DFT results

Q: What does r2SCAN give for a nearest-neighbor $\mathrm{V_{O}}$–$\mathrm{As_{Si}}$ pair in α-quartz silica (net spin 0 μB at charge +1 and 1 μB at charge 0, in a metastable form at charge +1) (remark: this method missed its lab check)?
A: The transition level above valence band (+1/0) is 3.53 eV and the transition level below conduction band (+1/0) is 3.08 eV.

Q: What does HSE06 give for a vacancy of Ge in zinc-blende SiGe (F-43m) (an ordered alloy, net spin 0 μB at charge 0 and 1 μB at charge -1) (remark: the same atoms are lower as another defect; the spin is unsure)?
A: The transition level above valence band (0/-1) is 0.52 eV and the transition level below conduction band (0/-1) is 0.57 eV.

Q: What does HSE06 give for a nearest-neighbor $\mathrm{H_{i}}$–$\mathrm{F_{O}}$ pair in monoclinic gallium oxide (in its lowest form at each charge) (remark: the pair may not be bound; not checked against measurements)?
A: The transition level above valence band (+2/0) is 3.85 eV, the pressure coefficient of the transition level's height above the valence band (+2/0) is 9 meV/GPa and the pressure coefficient of the transition level's depth below the conduction band (+2/0) is 38 meV/GPa.

Task: estimate the r2SCAN result for an extra lithium atom in porous organosilicate glass (SiCOH) with a 2:3 methyl-to-Si ratio (mean over cells' lowest sites) (remark: not checked against measurements; the glass is a bond-switching model).
Answer: transition level above valence band (+1/0) 5.50 eV

Task: estimate the HISS result for a $\mathrm{Ru_{Al}}$ center in wurtzite aluminum nitride (net spin 2 μB at charge -1 and 3 μB at charge -2) (remark: the spin is unsure; this method missed its lab check).
Answer: transition level above valence band (-1/-2) 4.74 eV and transition level below conduction band (-1/-2) 1.88 eV

Task: estimate the r2SCAN result for a nearest-neighbor $\mathrm{V_{C}}$–$\mathrm{Ge_{C}}$ pair in diamond (carbon) (in its lowest form at each charge).
Answer: transition level above valence band (-1/-2) 2.38 eV, pressure coefficient of the transition level's height above the valence band (-1/-2) 2 meV/GPa and pressure coefficient of the transition level's depth below the conduction band (-1/-2) 3 meV/GPa

Task: estimate the r²SCAN+rVV10 with HSE06 band edges result for a $\mathrm{As_{i}}$ center in α-germanium telluride (R3m) (remark: a lower state may be missing; spin-orbit coupling matters here, and is left out; a charge may not be stable; this method missed its lab check).
Answer: transition level above valence band (+1/0) 0.12 eV, transition level below conduction band (+1/0) 0.60 eV, transition level above valence band (0/-1) 0.16 eV and transition level below conduction band (0/-1) 0.56 eV

Q: What does DD-RSH-CAM give for a $\mathrm{Ti_{W}}$ center in 2H-tungsten diselenide (P6$_3$/mmc) (remark: less sure for a partly filled d or f shell; this method missed its lab check)?
A: The transition level above valence band (-1/-2) is 0.81 eV and the transition level below conduction band (-1/-2) is 0.69 eV.